DFT results

Formula, Space group, System, Functional, Remark, Result
ordered AlSe0.75S0.25, "P3m1, no. 156", -, HSE06+D3(BJ), -, calculated maximum bandgap in the neighbourhood of the Fermi energy 1.794 eV; calculated E_LUMO − E_HOMO 1.794 eV
orthorhombic PdGe, -, "neutral germanium self-interstitial (Ge(i)), Ge-rich environment, 32 atoms per supercell", PET-OMAD-S (machine-learned potential), -, formation energy 2.44 eV
calcium gold arsenide (CaAuAs), "P63/mmc, no. 194", -, r2SCANh, -, calculated maximum bandgap in the neighbourhood of the Fermi energy 0.239 eV; calculated E_LUMO − E_HOMO 0.239 eV
β-MoB, Cmcm, "(001) surface, 7.7 Å film", r²SCAN, -, N(E) within ~0.2 eV of E_F 0.618 states/eV per atom
zinc sulfide (ZnS), "Cm, no. 8", "neutral sulfur self-interstitial (S(i)), 30-atom host supercell", r²SCAN, -, largest displacement of a host atom 1.218 Å
ordered Zn0.25Cd0.75Se0.5S0.25Te0.25, "Pm, no. 6", -, Stillinger-Weber (force field), -, B_0 57 GPa
ordered MoS0.25Se0.75Te, "P3m1, no. 156", "antimony incorporated on the tellurium sublattice (SbTe) (site 4 of 4), substituted fraction x = 1/12", LDA, -, calculated E_LUMO − E_HOMO 0.000 eV
Ga2AlP2As, P3m1, "(11-20) surface, 5.9 Å film", PW91, -, conduction band minimum below the vacuum level 4.91 eV
potassium magnesium arsenide (KMgAs), "Pmmn, no. 59", "lithium incorporated on the magnesium sublattice (LiMg), biaxially strained by -3% in the ordered crystal's own (100) plane, 1 out of 8", PBE, "doubtful: the moment doesn't fit the electron count, so bands are partly filled on this k-mesh", M_tot per cell 0.699 μB; maximum local spin moment 0.044 μB
yttrium scandium aluminum nitride (YScAlN3), "P2/m, no. 10", -, r2SCAN0, doubtful, calculated bandgap 2.42 eV
W3MoSe4Te4, Pm, -, r2SCAN+rVV10, -, a 6.096 Å; cell length b 3.382 Å; lattice parameter c 14.34 Å
cesium cadmium lead fluoride (Cs3CdPb2F9), "P-3m1, no. 164", -, r²SCAN, -, hole eff. mass (directional harmonic avg.) 1.202 m₀; formation energy referenced to the Pm-3m phases of CsPbF3 and CsCdF3 -3.052 meV per atom
CaCN2, "R-3m, no. 166", -, r2SCAN+rVV10, -, calculated maximum bandgap in the neighbourhood of the Fermi energy 3.877 eV; calculated E_LUMO − E_HOMO 3.877 eV
fcc Ir, Fm-3m, "(001) surface, 11.5 Å film", PBEsol, -, surface energy σ 3.23 J/m^2
AgCrTiS4, Imma, -, PBEsol, -, average volume per atom 18.4 A^3/atom
chromium tungsten boride (CrWB2), "Amm2, no. 38", -, PBE, -, N(E) within ~0.2 eV of E_F 0.584 states/eV per atom; mean Fermi velocity ⟨v_F⟩ 4.052 10⁵ m/s